Simulation summary

r2SCAN meta-GGA run on ordered Hf0.5Ti0.5B2 [P6/mmm, #191] finished: intrinsic resistivity at 300 K = 5.9 μΩ cm
r2SCAN meta-GGA run on HfIr2In [P4/mmm, #123] finished: intrinsic resistivity at 300 K = 8.3 μΩ cm
r2SCAN meta-GGA run on Sc3HfSb2C2 [P3m1] (remark: doubtful) finished: intrinsic resistivity at 300 K = 63.9 μΩ cm
r2SCAN meta-GGA run on TiCuZnGa [Pmmm, #47] finished: intrinsic resistivity at 300 K = 19.9 μΩ cm
r2SCAN meta-GGA run on NbTi3C4 [Cmmm, #65] finished: intrinsic resistivity at 300 K = 15.9 μΩ cm
DFT (PBEsol) run on ZrGe [Fm-3m] finished: intrinsic resistivity at 300 K = 31.2 μΩ cm; vs lab value: ZrGe (Pnma): resistivity 61.8 μΩ cm (298 K)
DFT (PBEsol) run on VPd [Pmma, #51] finished: intrinsic resistivity at 300 K = 29.2 μΩ cm
DFT (PBEsol) run on TaNb2Mo [Immm, #71] finished: intrinsic resistivity at 300 K = 12.1 μΩ cm
DFT (PBEsol) run on Y2NiZn [Fm-3m, #225] finished: intrinsic resistivity at 300 K = 29.6 μΩ cm
DFT (PBEsol) run on RuNi2AgAl4 [P4/mmm, #123] finished: intrinsic resistivity at 300 K = 16.0 μΩ cm
DFT (PBEsol) run on BaAgZn2 [R3m] finished: intrinsic resistivity at 300 K = 36.0 μΩ cm
r2SCAN meta-GGA run on VMo [Pm-3m, #221], m/n superlattice, m = 1, n = 1 (remark: doubtful: two programs disagree under PBEsol) finished: intrinsic resistivity at 300 K = 5.8 μΩ cm
DFT (PBEsol) run on Ti3Mo3IrAl [R3] finished: intrinsic resistivity at 300 K = 95.4 μΩ cm
r2SCAN meta-GGA run on TiNbN2 [Pmm2] finished: intrinsic resistivity at 300 K = 36.2 μΩ cm
r2SCAN meta-GGA run on MgPt4PdSb [P4/mmm] finished: intrinsic resistivity at 300 K = 10.2 μΩ cm
DFT (PBEsol) run on BaCaCuGa [R3m, #160] finished: intrinsic resistivity at 300 K = 57.2 μΩ cm
DFT (PBEsol) run on VMoSi4 [C2/m, #12], lattice fixed to that of TaMoSi4 finished: intrinsic resistivity at 300 K = 21.1 μΩ cm
r2SCAN meta-GGA run on Ta3MoSi2 [Fmm2] finished: intrinsic resistivity at 300 K = 51.4 μΩ cm
DFT (PBEsol) run on LaScC [Pmmn, #59] finished: intrinsic resistivity at 300 K = 114.4 μΩ cm
DFT (PBEsol) run on AlB2-type vanadium diboride finished: intrinsic resistivity at 300 K = 7.4 μΩ cm; vs lab value: resistivity 16 μΩ cm (AlB2 type, 293 K)
DFT (PBEsol) run on AuSb [Cmcm] finished: intrinsic resistivity at 300 K = 14.7 μΩ cm
DFT (PBEsol) run on ScZrSnN [P63mc, #186] finished: intrinsic resistivity at 300 K = 20.3 μΩ cm
r2SCAN meta-GGA run on ZrRuAg2 [P4/mmm, #123] finished: intrinsic resistivity at 300 K = 15.4 μΩ cm
DFT (PBEsol) run on Ba2Mg [I4/mmm], on the lattice of Ba2Al finished: intrinsic resistivity at 300 K = 78.7 μΩ cm